TPSS run on InPtLa in P6̄2m finished: DOS within ~0.4 eV of E_F = 0.665 states/eV per atom